DFT results

freestanding ZrO2 membrane with (110) faces and 6 cation layers, derived from the tetragonal P42/nmc polymorph, planes indexed using lattice constants 3.6, 3.6, 5.2 Å, surface oxygen replaced by NH, 1 on each face of the 26 Å² cell
functional: one-shot HSE06 on r²SCAN+rVV10 orbitals and geometries
remark: not checked against measurements; it may have no barrier to the lower form; sensitive to the arrangement of H; only metastable
IP − IP_bare (each from the bulk valence band edge and averaged over both faces): -0.97 eV

Pca2_1 HfO2 (101) slab in vacuum (8 cation layers), polar axis along c, 1 NH3 adsorbed on each surface per 36 Å² cell
functional: one-shot HSE06 on r²SCAN+rVV10 orbitals and geometries
remark: not checked against measurements; it may have no barrier to the lower form; sensitive to the arrangement of H; only metastable
IP − IP_bare (each from the bulk valence band edge and averaged over both faces): -0.21 eV